Calculated properties

Calculations on a surface Hf atom (bonded to 6 O, and to O of the adsorbate; 1.8 Å below the adsorbate-free surface's top heavy atom; one of 2 alike) beside reacted CF3COOH (split into C2F3O2 (on Hf) and H (on O)) on (-111)-oriented monoclinic HfO2 after surface hydroxylation (2.3 × 10¹⁴ terminal and 2.3 × 10¹⁴ bridging OH groups/cm²) (0.76 nm⁻² coverage) with r2SCAN+rVV10 (remark: other products may be lower) yield a shortest bond length Hf-O of 2.06 Å, a longest bond length Hf-O of 2.25 Å and a bond length Hf-O (to the adsorbate) of 2.24 Å.